crystal	space group	case	method	result	measured
CaAl3SiN5	P21	-	r²SCAN	crystal density 3.24 g/cc; energy above the lowest-energy combination of other phases 80 meV/atom; cohesive energy Ec 5.64 eV per atom	-
monoclinic Ta3Ru8Sn5	Cm	-	r²SCAN	bulk elastic modulus 197 GPa	-
cubic ScCu4Ag	F-43m	(111) slab	r²SCAN	adsorption energy of intact CH4 (r²SCAN) -0.06 eV	-
monoclinic BaSr2(O2)3	C2/m	-	r²SCAN	net magnetic moment μ 0.00 μB/atom	-
rhombohedral NiAlO2	R-3m	-	LDA	crystal density 5.29 g/cc; energy above the lowest-energy combination of other phases 137 meV/atom; DOS at the Fermi level 0.28 per eV per atom	-
orthorhombic B2AsP	Cmmm	-	HSE06	calculated minimum direct band gap 1.89 eV; calculated Eg (with SOC) 1.15 eV	-
trigonal Ga4Al2O9	P-3c1	-	HSE06	atomic volume 9.2 Å3/atom	-
Mn5FeCr6N12	Cm	-	r²SCAN	net magnetic moment μ 0.00 μB/atom	-
orthorhombic TaSbO4	Pna2_1	-	DD-r2SCANH with spin-orbit coupling	DD-r2SCANH minimum direct gap minus fundamental gap 0.00 eV	-
trigonal Ni2In2Ga	P-3m1	-	PBEsol	bulk elastic modulus 121 GPa	-
phenacite-type zinc germanate	-	-	r2SCAN+rVV10	CB to CB+1 separation ΔE at the CBM k-point 2.87 eV; smallest energy separation to the next band among states near the valence band maximum 0.00 eV; effective hole mass mh* along the direction of smallest mass 2.31 m_0; largest principal effective mass of holes 19.83 m_0; depth of the highest opposite-spin valence state below the valence band maximum 0.00 eV; splitting between the top two valence bands at the VBM 0.04 eV	-
tetragonal HfPt2	I4/mmm	(110) slab	r²SCAN	γ_surf 1.52 J m-2	-
orthorhombic niobium disulfide	Ama2	-	r2SCAN+rVV10	formation energy per atom -1.21 eV per atom	NbS2 (phase not stated): formation enthalpy -356 kJ/mol (298.15 K)
trigonal Nb2CSe2	P-3c1	-	r2SCAN+rVV10	ionisation energy of a free-standing layer 5.26 eV; work function difference ΔΦ between the two faces of a free-standing layer 0.00 eV; calculated ΔEg (free-standing 1L − bulk) 0.00 eV; areal magnetization of an isolated monolayer 0 μB per nm²; exfoliation energy per unit area 20.7 meV Å⁻²	-
Ca15Tc(O2)16	I4/mmm	-	r²SCAN	crystal density 3.49 g/cc; energy above the lowest-energy combination of other phases 257 meV/atom; cohesive energy Ec 4.60 eV per atom	-
orthorhombic TlZnInF6	Pnma	-	r²SCAN	crystal density 5.70 g/cc; energy above the lowest-energy combination of other phases 10 meV/atom; cohesive energy Ec 3.80 eV per atom	-
monoclinic La4TiO4Se4	C2/m	-	HSE06	calculated minimum direct band gap 1.51 eV; calculated Eg (with SOC) 1.42 eV; crystal density 5.72 g/cc; energy above the lowest-energy combination of other phases 17 meV/atom	-
monoclinic Cs2Cu2TiGeO6	P2_1/m	-	r²SCAN	net magnetic moment μ 0.00 μB/atom	-
monoclinic HfRe2N6	C2/c	-	r2SCAN+rVV10	atomic volume 15.3 Å3/atom	-
cubic Ni2Cu2Al3Si	Pn-3m	-	r²SCAN	formation energy per atom -0.34 eV per atom	-
orthorhombic RuOsTe4	P2_12_12	(001) slab	r2SCAN+rVV10	γ_surf 1.41 J m-2	-
hexagonal CdGa3As3Te	P6_3mc	-	r²SCAN	formation energy per atom -0.40 eV per atom	-
orthorhombic IrGe	Pnma	-	PBEsol	bulk elastic modulus 194 GPa	-
cubic Rb2GeW3O12	P4_332	-	r²SCAN	crystal density 6.33 g/cc; energy above the lowest-energy combination of other phases -11 meV/atom; cohesive energy Ec 5.82 eV per atom	-
Co(H2PO2)Cl·H2O	Pbca	-	r2SCAN+U+rVV10	maximum local magnetic moment 2.61 Bohr magnetons; saturation magnetization 0.00 T; energy advantage of parallel spin alignment over the best alternative arrangement -3 meV per magnetic atom	-
monoclinic Rb2NaLiSrCa3I12	C2	-	r2SCAN+rVV10	crystal density 3.70 g/cc; cohesive energy Ec 3.25 eV per atom	-
orthorhombic Au17InAl18S36	Amm2	-	B3LYP	atomic volume 20.5 Å3/atom	-
orthorhombic Pr3Cu4Sn4	Immm	-	r²SCAN	bulk elastic modulus 82 GPa	-
monoclinic Cs2NdScS4	P2/c	-	r2SCAN+rVV10	atomic volume 28.2 Å3/atom	-
cubic LaAcCoAlO6	F-43m	-	r²SCAN	atomic volume 11.2 Å3/atom	-
AgHfIrS4	Imma	-	r2SCAN+rVV10	formation energy per atom -0.94 eV per atom	-
triclinic Tl9GaTi3O12	P1	-	HSE06	calculated band gap 2.39 eV	-